| compound | space group | case | functional | remark | result | measured |
|---|---|---|---|---|---|---|
| cubic W6PtAl intermetallic | Pm-3, #200 | - | HSE06 hybrid DFT | doubtful | density of states within about 0.2 eV of the Fermi level 0.239 states/eV per atom | - |
| monoclinic ordered Al0.25In0.75Br3 | C2, #5 | +2.4% biaxial strain in the (100) plane | HSE06+D3 | - | computed smallest direct gap 3.818 eV; energy relative to the unstrained cell 6.360 meV/atom; mean in-plane stress, positive in tension 1.202 GPa | - |
| cubic NbRhCoCu intermetallic | F-43m, #216 | - | HSE06 hybrid DFT | - | energy of formation -0.11 eV per atom | - |
| tetragonal barium chromium sulfide (BaCrS2) | P4/nmm, #129 | - | HSE12s | - | largest spin moment on one atom 3.611 μB | - |
| orthorhombic lead tin sulfide (Pb2SnS3) | Immm, #71 | started as Immm | SOGGA | - | energy of formation -0.50 eV per atom | - |
| cubic HfSiO4 | F-43m, #216 | +2.4% uniaxial strain along [110] | DD-RSH-CAM | - | computed smallest direct gap 9.467 eV | - |
| tetragonal copper cadmium gallium sulfide (CuCd2GaS4) | I-42m, #121 | - | PET-MAD-S 1.6+D3(BJ) (machine-learned potential) | - | shear modulus (Hill average) 21.82 GPa; Young's modulus (Hill average) 59.34 GPa; elastic constant C11 84.38 GPa; elastic constant C12 59.56 GPa; elastic constant C13 64.04 GPa; elastic constant C33 94.51 GPa | - |
| monoclinic SiBr4 | C2/c, #15 | - | DFT-LDA | doubtful | hole mass (harmonic mean over directions) 2.295 m_e | - |
| rhombohedral bismuth nickel oxide (BiNiO3) | R3c, #161 | - | vdW-DF-cx | doubtful: it includes the strain energy of another functional's geometry | energy of formation -1.22 eV per atom | - |
| SnGeSe2 | C2/m | -1% uniaxial strain along [0001] | TM | - | volume 23.8 Å³ per atom | - |
| trigonal barium lead sulfide (Ba2PbS3) | P-3m1, #164 | on the lattice of Ba2CaS3 | DD-r2SCANH | - | computed band gap 3.24 eV | - |
| cubic lead aluminum niobium oxide (Pb2AlNbO6) | Fm-3m, #225 | - | DSH | - | computed band gap 4.52 eV | - |
| Pt5S8Se2 | P-3m1 | +3% uniaxial strain along [1-100] | rev-vdW-DF2 | - | volume 18.6 Å³ per atom | - |
| RuAgF6 | P-31c | - | SevenNet-0 (machine-learned potential) | - | bulk modulus 10 GPa | - |
| rhombohedral gold indium bismuth antimonide (Au9In3Bi2Sb) | R3, #146 | at 4 GPa | r2SCAN meta-GGA | - | volume 21.9 Å³ per atom | - |
| orthorhombic Cu2ZnGeS4 | Fmm2, #42 | - | M08-HX | - | computed band gap 4.76 eV | Cu2ZnGeS4 (wurtz-stannite, Pmn21): band gap = 2.25 eV (direct) |